Simulation summary

BiGaNi2Zr2(101) surface in I-42d, no. 122, outermost layer half a plane of Ni, subsurface ZrBi, Ni and ZrGa | r²SCAN | filled surface states above valence top: 0.30 eV | tensile surface stress averaged over directions: 1.8 N/m
SrVO2(PO4) in P21/c, (100) surface, ending in O over O and VP | r²SCAN | filled surface states above valence top: 0.50 eV | tensile surface stress averaged over directions: 0.7 N/m
TiCaF5(11-2) surface in C2/c, no. 15, outermost layer F, subsurface F and F | r²SCAN+U | filled surface states above valence top: 0.88 eV | tensile surface stress averaged over directions: 0.8 N/m
nickel tungstate(110) surface in P2/c, no. 13, outermost layer O, subsurface O | r²SCAN+U | filled surface states above valence top: 0.23 eV | tensile surface stress averaged over directions: 1.9 N/m
Sr6CaSnB6O18(11-20) surface in R-3, no. 148, outermost layer O, subsurface half a plane of Sr and Sr | r²SCAN | filled surface states above valence top: 0.44 eV | tensile surface stress averaged over directions: 0.3 N/m
Cr5KS8(91-1) surface in C2/m, no. 12, outermost layer Cr5KS8, subsurface Cr5KS8 | r²SCAN | filled surface states above valence top: 0.23 eV | empty surface states below conduction bottom: 0.34 eV | tensile surface stress averaged over directions: 0.1 N/m
Ba5SrO6 in C2/m, (131) surface, ending in Ba5SrO6 over Ba5SrO6 | r²SCAN | filled surface states above valence top: 0.15 eV | tensile surface stress averaged over directions: 1.5 N/m
dysprosium oxysulfate(20-1) surface in C2/c, no. 15, outermost layer 2 O, subsurface O | r²SCAN (remark: 4f levels left out) | filled surface states above valence top: 0.36 eV | empty surface states below conduction bottom: 0.43 eV | tensile surface stress averaged over directions: 2.6 N/m
CsSiP2O7F(10-1) surface in P2_1, no. 4, outermost layer F, subsurface Si, O and CsO2 | r²SCAN | filled surface states above valence top: 0.99 eV | tensile surface stress averaged over directions: -0.2 N/m
danburite (CaSi2B2O8), (001)-oriented surface, outermost layer CaB2O3, subsurface 2 O | r²SCAN | filled surface states above valence top: 0.84 eV | empty surface states below conduction bottom: 0.19 eV | tensile surface stress averaged over directions: -0.3 N/m
columbite-type nickel niobate(100) surface, outermost layer O, subsurface Nb | r²SCAN+U | filled surface states above valence top: 0.80 eV | tensile surface stress averaged over directions: -0.5 N/m
K4B10O19H4(11-1) surface in C2/c, no. 15, outermost layer K, subsurface half a plane of K2H2 and O | r²SCAN | filled surface states above valence top: 0.98 eV | tensile surface stress averaged over directions: 0.2 N/m
calcium gluconate(201) surface in C2, no. 5, outermost layer H (out of HO), subsurface O, HO (out of H3O), H2C2, 2 H (out of H3O), HC2, O (out of HO) and O | r²SCAN+rVV10 | filled surface states above valence top: 0.97 eV | tensile surface stress averaged over directions: 0.2 N/m
Nb2Ba4O9(10-10) surface in P6_3/m, no. 176, outermost layer 2 Ba (out of Ba2Nb2), subsurface 2 O, O, O, 2 Nb (out of Ba2Nb2) and 2 O | r²SCAN | filled surface states above valence top: 0.40 eV | tensile surface stress averaged over directions: 0.7 N/m
CaAlO4B(130) surface in Ccc2, no. 37, outermost layer O, subsurface Ca (out of CaB), B (out of CaB), O and 3 O | r²SCAN | filled surface states above valence top: 1.30 eV | empty surface states below conduction bottom: 0.23 eV | tensile surface stress averaged over directions: -0.2 N/m
double perovskite strontium yttrium tantalate(10-1) surface, outermost layer O, subsurface O and O | r²SCAN | filled surface states above valence top: 0.49 eV | tensile surface stress averaged over directions: 1.6 N/m
BaCu2S2 in I4/mmm, (103) surface, ending in Cu over S | r²SCAN | filled surface states above valence top: 0.39 eV | tensile surface stress averaged over directions: 0.7 N/m
calcium zinc phosphate(001) surface in P-1, no. 2, outermost layer O, subsurface Zn | r²SCAN | filled surface states above valence top: 0.54 eV | tensile surface stress averaged over directions: -0.3 N/m
Bi2BaB4O10(010) surface in P2_1/c, no. 14, outermost layer O (out of BaBO2), subsurface half a plane of O, O, BaBO (out of BaBO2) and B | r²SCAN | filled surface states above valence top: 0.76 eV | empty surface states below conduction bottom: 0.77 eV | tensile surface stress averaged over directions: 0.4 N/m
ZnO in P63mc, (21-30) surface, ending in ZnO over Zn2O2 | r²SCAN | filled surface states above valence top: 0.14 eV | tensile surface stress averaged over directions: -0.6 N/m
barium hexafluoroantimonate(-111) surface in P-1, no. 2, outermost layer F, subsurface half a plane of F, F, Sb, F, 2 F and Ba | r²SCAN+rVV10 | filled surface states above valence top: 0.17 eV | tensile surface stress averaged over directions: 0.1 N/m
zirconium silicate(101) surface in I4_1/amd, no. 141, outermost layer Zr, subsurface 2 O | r²SCAN | filled surface states above valence top: 0.70 eV | empty surface states below conduction bottom: 0.20 eV | tensile surface stress averaged over directions: 0.0 N/m
WTiCrO6(100) surface in P4_2nm, no. 102, outermost layer 3 O, subsurface CrTiW | r²SCAN+U | filled surface states above valence top: 0.53 eV | tensile surface stress averaged over directions: 1.3 N/m
TaCrCa2O6(010) surface in P2_1/c, no. 14, outermost layer 2 O, subsurface Ca | r²SCAN+U | filled surface states above valence top: 0.75 eV | empty surface states below conduction bottom: 0.23 eV | tensile surface stress averaged over directions: 0.5 N/m
SnGe2O6(11-1) surface in C2/c, no. 15, outermost layer O, subsurface Ge | r²SCAN | filled surface states above valence top: 0.85 eV | tensile surface stress averaged over directions: -0.5 N/m
delafossite silver gallium oxide(01-12) surface in R-3m, no. 166, outermost layer O, subsurface AgGa | r²SCAN | filled surface states above valence top: 0.25 eV | tensile surface stress averaged over directions: 1.3 N/m
BiGaPd2Zr2(101) surface in I-42d, no. 122, outermost layer half a plane of Pd, subsurface ZrBi, Pd and ZrGa | r²SCAN | filled surface states above valence top: 0.15 eV | empty surface states below conduction bottom: 0.11 eV | tensile surface stress averaged over directions: 2.0 N/m
tristrontium tungstate(010) surface in P2_1/c, no. 14, outermost layer O, subsurface O and SrO | r²SCAN | filled surface states above valence top: 0.99 eV | tensile surface stress averaged over directions: 0.4 N/m
potassium tetrafluoroargentate(III) in I4/mcm, no. 140, (001)-oriented surface, outermost layer half a plane of Ag, subsurface 2 F | r²SCAN | filled surface states above valence top: 0.41 eV | tensile surface stress averaged over directions: -1.1 N/m
BaCr(PO4)2 in C2/m, (11-2) surface, ending in O over O and 2 O | r²SCAN | filled surface states above valence top: 0.17 eV | tensile surface stress averaged over directions: 0.8 N/m
HfCuTlSe3(011) surface in Cmcm, no. 63, outermost layer Cu, subsurface Se | r²SCAN | filled surface states above valence top: 0.13 eV | tensile surface stress averaged over directions: 0.2 N/m
ordered Rb0.5Li0.5Br(100) surface in Cmcm, no. 63, outermost layer RbLiBr2, subsurface RbLiBr2 | r²SCAN+rVV10 | filled surface states above valence top: 0.39 eV | tensile surface stress averaged over directions: 0.0 N/m